We ran r2SCAN on a Zn atom (neighbours O at 1.86, 1.92 and 1.93 Å; nearest metal Zn at 3.06 Å) in a-InGaZnO4 (low density, 5.24 g/cc) (defect-free, quenched sample 1) (remark: not checked against measurements; a learned potential made the glass) and found that its ΔEB(Zn 1s, initial state) with respect to the pristine-film Zn average is 0.65 eV.